At the rVV10 level, C6H14O5 (C2, no. 5) (pressurized to 3 GPa) shows an atomic volume of 6.9 Å^3/atom. At the PBEsol+D3(BJ) level, C10H7F2NO3S (P-1, no. 2) shows a computed electronic band gap of 2.83 eV. At the PET-MAD-S 1.6 (machine-learned potential) level, Mo2Y2C3 (C2/m, no. 12) shows an atomic volume of 15.1 Å^3/atom. At the DFT-PBEsol level, LaMn2GeSi (I4mm) (spins alternating (100) planes) shows a ρ of 6.673 g/cc and an average nearest-neighbour interatomic distance of 2.555 angstrom.